Computed values

At the a collision-limit estimate on ωB97M-V//PBE0-D3(BJ) level, the gas-phase reaction CuCp(C2Me2) → CuCp + butyne (C2Me2: 2-butyne, butyne: 2-butyne) (remark: not checked against measurements; unsure, as CCSD(T) disagrees) shows an upper-bound log10 k(p→∞) at 200 °C, with k in s⁻¹ of 0.1, an upper-bound log10 k(p→∞) at 300 °C, with k in s⁻¹ of 3.0 and an upper-bound log10 k(p→∞) at 400 °C, with k in s⁻¹ of 5.1. At the DFT-LDA level, polar orthorhombic (Pca21) ZrO2 with Al on 6.25% of the cation sites and compensating vacancies on 1.56% of the O sites ((001) film, -3% biaxial strain, Zr30Al2O63 SQS cell, single domain, axis 1 = long axis, axis 3 ∥ P (fluorite reference)) (remark: not checked against measurements; functionals disagree widely) shows a piezoelectric modulus e33 of -0.44 C/m2. According to RPBE//rev-vdW-DF2, the loss of one F atom from adsorbed BF2 to the Mo(111) surface, leaving BF* and F* has an activation energy from the adsorbed reactant of 0.50 eV. At the ωB97X-D3(BJ) level, gaseous MoCl3I (name: trichloroiodomolybdenum) shows a zero point energy (ZPE) of 0.126 eV, a smallest harmonic wavenumber of 74 cm-1 and a largest harmonic wavenumber of 454 cm-1. According to ωB97M-V/SMD//B3LYP-D4 with 12 explicit outer waters, aqueous [Bi(HO2)2(H2O)4]⁺ (roughly octahedral, singlet, ligand bound by 2 O, protonated at O ×2; ligand, in any protonation state: peroxide) has a net IAO charge on the outer-sphere waters of 0.16 e. According to HISS, a Si dangling bond (backed by three O) with added OH near the interface of SiO2 on the polar faces of 4H-SiC (4.6 Å from interface 1 on the amorphous SiO2 side, Si-face (0001) 4H-SiC/SiO2 interface) (remark: one site in one model; the site was built around H, so may be tight; a lower structure may be missing; not checked against measurements) has a passivation reaction energy (negative if exothermic) exchanging atoms with O2 molecules and H2 molecules (Fermi level at mid-gap of 4H-SiC) of -5.19 eV and a passivation reaction energy (negative if exothermic) from H2O, releasing 1/2 H2 (Fermi level at mid-gap of 4H-SiC) of -2.43 eV. According to DFT (r2SCAN), the As_O defect in monoclinic hafnium(IV) oxide (O site in a shell of 3 Hf, mean radius 2.08 Å, charge states +2 and +1 with net moments of 1 μB and 0 μB respectively, the +1 state being metastable) (remark: it has rearranged away from the named sites; one charge is never the lowest (negative U); such barriers missed their lab check, and real ones can be far lower) has an E_b,n (classical, CC diagram, q = +2 before capture) of 0.85 eV and a Marcus barrier height for electron trapping at the defect with charge +2 of 0.82 eV. According to transition-state theory on optB88-vdW//r2SCAN+rVV10, the reaction HfCp(NMe2)3 → Hf(C5H5)(NMe2)2* + NMe2* (HfCp(NMe2)3 = (cyclopentadienyl)tris(dimethylamido)hafnium) at a full inhibitor layer of acetic acid (bound by AcOH → C2H3O2* + ½ H2; 7.4 per nm²), less one molecule per cell, on bare tungsten(110) (A = 1.48 nm², P = 10 Pa) (remark: not checked against measurements; from a constrained structure, not a true saddle; the inhibitors move aside, over an unknown barrier; with estimated vibrations) has a log10 of the first-order rate constant for reaction of the adsorbed species, in s⁻¹, at 250 °C of -41.8. According to DFT (PBEsol), the Σ7 (321)[-111] symmetric tilt grain boundary in diamond-cubic Ge (remark: not checked against measurements) has a grain-boundary energy, γ_GB of 0.535 J/m^2. According to HSE06 ΔSCF on r2SCAN geometries, an In atom (with a share of the trapped electrons; neighbours O at 2.10, 2.11, 2.16 and 2.29 Å; nearest metal In at 3.20 Å; 2.28 Å from the defect) at an O vacancy (charge 0; the missing O was bonded to 3 In; nearest metals In at 1.8 Å, In at 2.3 Å, In at 2.3 Å, In at 3.1 Å and In at 3.6 Å) in a-InGaZnO (In:Ga:Zn = 10:1:1) (remark: not checked against measurements; a learned potential made the glass; it may ionize in a larger cell) has an In 3d XPS binding energy shift vs. the mean over In atoms in the defect-free film of -0.37 eV. At the DFT (r2SCAN) level, H_i at the (111) ESF in carborundum (space group F-43m) (net charge +1 e) shows a H Bader charge (most energetically favorable site at or next to the fault plane) of 0.09 e, a nearest-neighbor distance of H at the lowest-energy site in or adjacent to the fault of 1.109 Å, a Bader charge on H in the bulk-like region far from the fault of 0.05 e and a nearest-neighbor distance of H far from the fault of 1.111 Å. At the optB88-vdW//rev-vdW-DF2 level, CH3NHCH2* -> CH3NHCH* + H* on δ-Ni2Si(100) with Ni termination, in the b < a < c setting (remark: not checked against measurements) shows a ΔE of reaction with adsorbates at infinite separation of 0.40 eV. According to transition-state theory on RPBE with PBEsol's prefactor, a single Ru adatom at an A step (with a square microfacet), with Ta in every third site of its edge, of Ru(0001) (remark: the same calculation in r2SCAN+rVV10 missed its lab check on barriers; the added element's arrangement is assumed) has a k_edge per path for hopping along the step foot (T = 25 °C) of 6.4e-06 s⁻¹, a k_edge per path for hopping along the step foot (T = 100 °C) of 0.026 s⁻¹, a k_edge per path for hopping along the step foot (T = 250 °C) of 340 s⁻¹ and a k_edge per path for hopping along the step foot (T = 400 °C) of 66000 s⁻¹. According to scalar-relativistic ωB97M-V, an isolated pair of neutral Mg and Au atoms (lowest electronic state found, relative to the separate atoms) (remark: not checked against measurements) has a pair potential V(r) at r = 0.25 Å of 8964.6 eV, a pair potential V(r) at r = 0.3 Å of 5741.7 eV, a pair potential V(r) at r = 0.35 Å of 3867.1 eV, a pair potential V(r) at r = 0.4 Å of 2705.0 eV, a pair potential V(r) at r = 0.45 Å of 1935.6 eV and a pair potential V(r) at r = 0.5 Å of 1407.1 eV. At the binary-encounter-Bethe (BEB) theory on Hartree-Fock orbitals with an ωB97M-V threshold level, gaseous Rh(SiH3)(CO) (name: carbonyl(silyl)rhodium) (remark: not checked against measurements; Hartree-Fock's electronic state may differ from DFT's) shows a total electron-impact ionization cross section at 70 eV of 12.9 Å², a total electron-impact ionization cross section at 100 eV of 12.6 Å², a total electron-impact ionization cross section at 200 eV of 10.2 Å², a total electron-impact ionization cross section at 500 eV of 6.10 Å² and a total electron-impact ionization cross section at 1000 eV of 3.73 Å². According to DFT-LDA, tetragonal (P42/nmc) ZrO2 with Ge on 6.25% of the cation sites (clamped to the polar phase's (001) plane at +2% biaxial strain, in its own lowest orientation, one quasi-random Zr30Ge2O64 cell) (remark: the same calculation in r2SCAN+rVV10 missed its lab check; the tetragonal cell is distorted, and is tetragonal only on average) has a one third of the trace of the static dielectric tensor at fixed strain of 23.6, a static permittivity normal to the film at fixed strain, with its fourfold axis in the film's plane of 26.7, a lowest principal clamped static permittivity ε^S of 18.9, an intermediate principal value of the clamped static dielectric tensor of 25.2 and a largest principal static ε_r at constant strain of 26.9.